Simulation summary

With HSE06@PBE, we obtain for double perovskite MoZnBa2O6 (at p = 16 GPa) a computed lowest direct bandgap of 4.277 eV.
Calculations on CuHfTiAs3 (Pmm2) with PET-OMat-S (machine-learned potential) yield an incompressibility of 109 GPa.
Calculations on hexagonal PtRu (No. 187) (at p = 6 GPa) with DFT (PBEsol) yield a D(E) averaged from about 0.2 eV below to about 0.2 eV above E_F of 1.319 states/eV per atom and an average band velocity magnitude at E_F of 3.747 10⁵ m/s.
With DFT (PBE), we obtain for hexagonal Ge3Sn3N8 (No. 174) (+1.2% (0001) biaxial strain) a length of lattice vector a of 8.614 Å, a c of 3.266 Å, a crystal density of 5.429 g/cm³, a ⟨d_NN⟩ of 1.921 Å, a shortest Ge–neighbor distance in the first coordination shell of 1.860 Å and a longest Ge bond length in the first coordination shell of 1.912 Å.
Calculations on HfZr3O8 (P-42m) with DFT (PBE) yield a computed energy band gap of 4.2 eV.
With PET-MAD-S 1.6 (machine-learned potential), we obtain for HfTaNb2N4 (P3m1) (remark: without LO-TO splitting) an ω_max(Γ) of 678 cm⁻¹.
Calculations on tetragonal SnCuO2 (No. 99) with PBE+D3(BJ) yield a crystal density of 5.895 g/cm³, a ⟨d_NN⟩ of 2.034 Å, a length of lattice vector a of 3.858 Å, a c of 4.056 Å and an average distance from the Cu site to its 4 nearest neighbors of 1.959 Å.
Calculations on monoclinic AlGa5P6 (No. 6) with RPBE (remark: doubtful) yield an average electron effective mass of 0.32 m₀.
Calculations on hexagonal Sn6Mn6Y (No. 191) with optB88-vdW (remark: doubtful: the average over energy may be far from the value at the Fermi level itself, and can even change the other way) yield a D(E) averaged from about 0.4 eV below to about 0.4 eV above E_F of 0.584 states/eV per atom and a spin polarization near E_F of -9.27 %.
Calculations on rhombohedral Al2PAs (No. 160) (-1% (0001) biaxial strain) with AM05 yield a computed energy band gap of 1.2 eV.
With DFT (PBEsol), we obtain for Sr2RuTaO6 (P4/mmm) a computed energy band gap of 0.0 eV.
With MACE-MPA-0 (machine-learned potential), we obtain for orthorhombic SnMn2V (No. 40) a heat of formation of 0.0 eV per atom.
Calculations on rhombohedral SrCa2P2O8 (No. 166) (uniaxially strained by +1.2% along [0001]) with DFT (PBEsol) (remark: doubtful) yield a hole effective mass (harmonic mean over directions) of 1.885 m₀.
With PW91, we obtain for rhombohedral TiTa2C2 (No. 166) (remark: doubtful: it includes the strain energy of another functional's geometry) a heat of formation of -0.8 eV per atom.
Calculations on ZrSnSSe3 (P3m1) (+1% biaxial strain in the (0001) plane) with DFT-LDA yield a mean atomic volume of 24 Å³/atom.
Calculations on In2GaAlO6 (R3) (+2% uniaxial strain along [0001]) with optB88-vdW yield an average electron effective mass of 0.23 m₀.
Calculations on Ru3Pt (Pm-3m) with LAK yield a computed energy band gap of 0.0 eV.
Calculations on orthorhombic TiSiO4 (No. 65) (-1.5% (010) biaxial strain) with DFT (PBEsol) yield a length of lattice vector a of 6.145 Å, a b-axis length of 6.313 Å, a c of 2.744 Å, a crystal density of 4.366 g/cm³, a ⟨d_NN⟩ of 1.801 Å and a shortest Ti–neighbor distance in the first coordination shell of 1.889 Å.
With DFT (PBEsol), we obtain for trigonal PbSi3C2Ge2 (No. 156) (at p = 4 GPa) a D(E) averaged from about 0.2 eV below to about 0.2 eV above E_F of 0.211 states/eV per atom.
Calculations on trigonal Sn4C3Ge (No. 156) with rev-vdW-DF2 yield a mean atomic volume of 19 Å³/atom.
Calculations on a sheet of AlN with DFT (PBE) yield an electron affinity of 2.4 eV.
With PET-OMat-S (machine-learned potential), we obtain for TaNbC2 (R-3m) (-1% biaxial strain in the (0001) plane) a mean atomic volume of 11 Å³/atom.
With DFT (PBE), we obtain for a sheet of Bi2ScSbSe2Te4 (remark: doubtful) an electron affinity of 4.5 eV.
Calculations on trigonal Hg3S2Te (No. 156) with r2SCAN meta-GGA yield a Voigt–Reuss–Hill shear modulus of 12.29 GPa, a VRH Young's modulus of 34.05 GPa, a single-crystal elastic constant C11 of 71.41 GPa, a single-crystal elastic constant C12 of 39.45 GPa, a single-crystal elastic constant C13 of 35.61 GPa and a single-crystal elastic constant C33 of 79.92 GPa.